Simulation summary

compound & symmetry & system & functional & remark & result & expt. \\
\hline
BaGa4 & I4/mmm, tetragonal & - & PBE & - & net moment 0.00 μB per atom & - \\
As-doped ZnTe (10^16.9 cm⁻³) grown at 700 °C with an anion share of 0.5 & - & - & r²SCAN & - & log10 of the holes per cm³ 17.67; supersaturation -0.946 eV & - \\
Tb2Ni3Be3 & Amm2, orthorhombic & - & PBEsol & - & volume 14.1 Å³ per atom & - \\
Mg4Ga3B6 & Pmmm, orthorhombic & - & r2SCAN & - & energy of formation -0.11 eV per atom & - \\
CaSeO4 & I4_1/a, tetragonal & - & r²SCAN+U, scaled to measurement & - & energy of Mn²⁺'s emission from r2SCAN+U 2.57 eV & - \\
alpha-HoSF & - & - & r2SCAN & - & density 7.52 g/cm³; energy above competing phases -9 meV/atom & density = 7.46 g/cm³ (tetragonal PbFCl type, X-ray density) \\
Dy4Te3S4 & C2/m, monoclinic & - & r2SCAN & 4f moments left out & net moment 0.00 μB per atom & - \\
PaAl4 & P4/mmm, tetragonal & - & r2SCAN & - & volume 19.5 Å³ per atom & - \\
YRh3B2 & P6/mmm, hexagonal & - & r²SCAN+rVV10 & - & density 8.94 g/cm³; cohesive energy 6.51 eV/atom; states at Fermi level 0.36 per eV per atom & - \\
CsYNi4As4 & P4/nmm, tetragonal & - & r2SCAN & - & calculated band gap 0.00 eV & - \\
LiBeSi & P6_3/mmc, hexagonal & - & PBE & - & volume 12.6 Å³ per atom & - \\
delta-YH2 & Fm-3m & - & r2SCAN & - & net moment 0.00 μB per atom & - \\
Ba2CuO2Cl & R-3m, rhombohedral & (10-11) surface & r²SCAN+rVV10 & - & surface energy 0.70 J/m² & - \\
ilmenite NaBiO3 & R-3, rhombohedral & face: (0 0 1) & r²SCAN, with faces that PET-OMat relaxed and DFT didn't & - & formation energy of a 5 nm particle, from slabs that a learned potential alone relaxed -1.214 eV per atom & - \\
Sr3CdF8 & Pm-3m, cubic & - & r²SCAN+rVV10 & - & net moment 0.00 μB per atom & - \\
LuSiCN & R-3m, rhombohedral & - & r2SCAN & - & shear modulus 121 GPa; Young's modulus 294 GPa & - \\